We ran DFT (LDA) on an NbOI2-type monolayer of NbOClBr (Cl above, Br below) (relaxed from a polar start) (remark: not checked against measurements) and found that its valence band maximum with respect to the top-surface vacuum level is -6.207 eV and its conduction band minimum relative to the top vacuum level is -5.537 eV. We ran DFT (LDA) on a parallel-stacked MgCl2 (top)/ZrS2 (bottom) bilayer in the AbC BcA configuration (atomic planes listed from the bottom, A/B/C for anions, layers strained to share one in-plane unit cell) (remark: not checked against measurements) and found that its valence band maximum with respect to the top-surface vacuum level is -6.390 eV and its conduction band minimum relative to the top vacuum level is -5.513 eV. When a bilayer of WSiGeN4 (N-Si-N-W-N-Ge-N from the bottom) on WSi2N4 in AbBcBbA BaAcAaB stacking (sites lettered from the bottom, anions in capitals, strained to a common lattice) is calculated with r2SCAN+rVV10 (remark: not checked against measurements), the Γ-point valence band edge referenced to the upper vacuum level is -5.636 eV, the fraction of the VBM probability density in layer 1 from the bottom is 52 %, the fraction of the VBM probability density in layer 2 from the bottom is 48 %, the CBM energy at the K point referenced to the top-surface vacuum level is -3.656 eV, the layer 1 contribution to the CBM (layers counted from the bottom) is 0.00 % and the layer 2 contribution to the CBM (layers counted from the bottom) is 100 %. When a bilayer of WSiGeN4 (N-Ge-N-W-N-Si-N from the bottom) on WSiGeN4 (N-Si-N-W-N-Ge-N from the bottom) in AbBcBbA BaAcAaB stacking (bottom-up stacking notation, uppercase anions) is calculated with HSE06 on r2SCAN+rVV10 geometries (remark: not checked against measurements), the Γ-point valence band edge referenced to the upper vacuum level is -5.228 eV, the fraction of the VBM probability density in layer 1 from the bottom is 50 %, the fraction of the VBM probability density in layer 2 from the bottom is 50 %, the CBM energy at the K point referenced to the top-surface vacuum level is -3.129 eV, the layer 1 contribution to the CBM (layers counted from the bottom) is 50 % and the layer 2 contribution to the CBM (layers counted from the bottom) is 50 %. When a PtS2-supported PtSSe layer (S-Pt-Se upward) in AbC BaC registry (atomic planes listed from the bottom, A/B/C for anions, layers strained to share one in-plane unit cell) is calculated with r2SCAN+rVV10 (remark: not checked against measurements), the valence-band maximum (VBM) energy referenced to the upper vacuum level, at a fraction 0.25 of the path from Γ to K is -5.389 eV, the fraction of the VBM probability density in layer 1 from the bottom is 39 %, the fraction of the VBM probability density in layer 2 from the bottom is 61 %, the CBM with respect to the top-surface vacuum level (at 0.50 of the distance from Γ to M) is -4.267 eV, the layer 1 contribution to the CBM (layers counted from the bottom) is 49 % and the layer 2 contribution to the CBM (layers counted from the bottom) is 51 %. We ran rev-vdW-DF2 with spin-orbit coupling on an antiparallel-stacked bilayer of ZnBr2 in the CdI2 structure on GaSe, AbbA BaC configuration (atomic planes listed from the bottom, A/B/C for anions, layers strained to share one in-plane unit cell) (remark: not checked against measurements) and found that its valence-band maximum (VBM) energy referenced to the upper vacuum level, at a fraction 0.21 of the path from Γ to K is -5.889 eV, its fraction of the VBM probability density in layer 1 from the bottom is 94 %, its fraction of the VBM probability density in layer 2 from the bottom is 6 %, its E_CBM at Γ w.r.t. the vacuum above the top surface is -4.091 eV, its layer 1 contribution to the CBM (layers counted from the bottom) is 74 % and its layer 2 contribution to the CBM (layers counted from the bottom) is 26 %. We ran r2SCAN+rVV10 on an antiparallel bilayer of boron phosphide in Ab Cb stacking (bottom-up stacking notation, uppercase anions) (remark: not checked against measurements) and found that its valence-band maximum (VBM) energy referenced to the upper vacuum level, at a fraction 0.97 of the path from Γ to K is -5.334 eV, its fraction of the VBM probability density in layer 1 from the bottom is 50 %, its fraction of the VBM probability density in layer 2 from the bottom is 50 %, its CBM energy at the K point referenced to the top-surface vacuum level is -4.698 eV, its layer 1 contribution to the CBM (layers counted from the bottom) is 50 % and its layer 2 contribution to the CBM (layers counted from the bottom) is 50 %. We ran optB86b-vdW on an R-type MoSi2N4 bilayer with AbBcBbA BcCaCcB stacking (under a normal load of 8 GPa, stacking sequence read from the bottom, uppercase = anion) (remark: not checked against measurements) and found that its valence band maximum with respect to the top-surface vacuum level is -4.970 eV and its conduction band minimum relative to the top vacuum level is -3.718 eV. When a bilayer of MoSiGeN4 (N-Si-N-Mo-N-Ge-N from the bottom) on WSi2N4 in AbBcBbA CaAbAaC stacking (sites lettered from the bottom, anions in capitals, strained to a common lattice) is calculated with HSE06 on r2SCAN+rVV10 geometries (remark: not checked against measurements), the Γ-point valence band edge referenced to the upper vacuum level is -6.181 eV, the fraction of the VBM probability density in layer 1 from the bottom is 92 %, the fraction of the VBM probability density in layer 2 from the bottom is 8 %, the CBM energy at the K point referenced to the top-surface vacuum level is -4.218 eV, the layer 1 contribution to the CBM (layers counted from the bottom) is 0.00 % and the layer 2 contribution to the CBM (layers counted from the bottom) is 100 %. When a bilayer of GaSe-type Ga2SSe (Se-Ga-Ga-S from the bottom) on GaS in AbbA BaaB stacking (sites lettered from the bottom, anions in capitals, strained to a common lattice) is calculated with DFT (LDA) (remark: not checked against measurements), the valence band maximum with respect to the top-surface vacuum level is -6.112 eV and the conduction band minimum relative to the top vacuum level is -4.308 eV. When the AcBbA BcCaB configuration of double-layer Ga2Te3 (α-In2Se3 structure type, inner cations tetrahedral, outer cations octahedral) (bottom-up stacking notation, uppercase anions) is calculated with r2SCAN+rVV10 (remark: not checked against measurements; a layer's own planes slip at some shifts, so it may keep its form only by symmetry), the valence band edge relative to the vacuum level above the top surface (at 0.30 of the distance from Γ to M) is -5.376 eV, the fraction of the VBM probability density in layer 1 from the bottom is 2 %, the fraction of the VBM probability density in layer 2 from the bottom is 98 %, the conduction band edge at M with respect to the vacuum level above the slab is -5.056 eV, the layer 1 contribution to the CBM (layers counted from the bottom) is 84 % and the layer 2 contribution to the CBM (layers counted from the bottom) is 16 %. When a bilayer of BiTeCl (Te-Bi-Cl from the bottom) in AbC BaC stacking (sites lettered from the bottom, anions in capitals) is calculated with DFT (LDA) (remark: not checked against measurements), the valence band maximum with respect to the top-surface vacuum level is -6.912 eV and the conduction band minimum relative to the top vacuum level is -5.811 eV. When a bilayer of GaSe-type GaInS2 (S-Ga-In-S from the bottom) on GaSe in AbbA BccB stacking (atomic planes listed from the bottom, A/B/C for anions, layers strained to share one in-plane unit cell) is calculated with optB86b-vdW (remark: not checked against measurements), the valence band maximum with respect to the top-surface vacuum level is -6.177 eV and the conduction band minimum relative to the top vacuum level is -4.867 eV. We ran optB86b-vdW on parallel-stacked bilayer MgCl2 (AbC AbC) (bottom-up stacking notation, uppercase anions) (remark: not checked against measurements) and found that its valence band maximum with respect to the top-surface vacuum level is -8.285 eV and its conduction band minimum relative to the top vacuum level is -2.446 eV. When a monolayer of Ga2Se2Te adopting the α-In2Se3 structure, layer sequence Se–Ga–Te–Ga–Se from top to bottom (relaxed from polar initial positions, fourfold metal on the lower side, sixfold on the upper) is calculated with DFT-r2SCAN (remark: not checked against measurements; rough, as the gap is nearly or fully closed; the polar form is unstable; another form is lower than the polar one), the valence band maximum with respect to the top-surface vacuum level is -5.370 eV and the conduction band minimum relative to the top vacuum level is -5.256 eV. When a bilayer of H-MoSTe (S-Mo-Te from the bottom) in AbA CbC stacking (sites lettered from the bottom, anions in capitals) is calculated with optB86b-vdW (remark: not checked against measurements; rough, as the gap is nearly or fully closed), the valence band maximum with respect to the top-surface vacuum level is -3.530 eV and the conduction band minimum relative to the top vacuum level is -3.480 eV.